Calculated properties

1. Be₂Cd₂HgSe₅ (space group P3m1): PET-MAD-S 1.6 (machine-learned potential) (remark: without LO-TO splitting) maximum zone-center phonon frequency (no LO-TO splitting) 547 1/cm
2. NdNi9In2 (space group P4/mbm): GGA-PBE volume 13.8 Å³/atom
3. beta-cobalt aluminide: PW91 mean density of states in a window of roughly ±0.2 eV centred on EF 0.427 states/eV per atom, Fermi velocity averaged over the Fermi surface 2.823 10⁵ m/s, Drude plasma energy ħω_p averaged over directions 3.949 eV, mean ρ0 × λ over crystal directions 17.32 10⁻¹⁶ Ω m²
4. KLaZr₂O₆ (space group P4/mmm): GGA-PBEsol (remark: doubtful) harmonic mean of the directional hole effective masses 1.557 mₑ
5. ordered W₀.₅Mo₀.₅Te₂ (space group Pmma), +1% uniaxial strain along [001], other dimensions held: rVV10 theoretical minimum direct energy gap 0.839 eV
6. In₄TeSeS₂, nanosheet: GGA-PBEsol (remark: doubtful) CBM depth below vacuum 4.42 eV
7. alpha-titanium nitride bromide, -4.5% uniaxial strain along [001]: vdW-DF-C09 softest optical mode frequency at q = 0 (negative if unstable) 83.93 1/cm
8. zincblende Sn₀.₅Ge₀.₅: GFN1-xTB (tight binding) Voigt–Reuss–Hill shear modulus 22.60 GPa, VRH-averaged elastic modulus E 60.76 GPa, c11 86.25 GPa, c12 54.31 GPa, c44 28.53 GPa
9. VReSe₂S₂, nanosheet: r²SCAN (remark: doubtful) CBM depth below vacuum 4.40 eV
10. Cd₅ZnS₂Se₄ (space group P3m1): Stillinger-Weber (force field) softest optical mode frequency at q = 0 (negative if unstable) 35.67 1/cm
11. AuNiO₂ (space group P-4m2): PET-OMat-S (machine-learned potential) c44 8.49 GPa, Poisson's ratio (Hill) 0.412, polycrystalline longitudinal sound velocity 3.678 km s⁻¹, transverse sound velocity vt of the polycrystalline aggregate 1.426 km s⁻¹, Debye temperature from elastic constants 205.0 K
12. YFe₂Cu₅Al₅ (space group Cm): GGA-PBE cell parameter a 10.13 Å, unit-cell edge length b 8.538 Å, c 4.938 Å, β angle of the conventional unit cell 119.0 °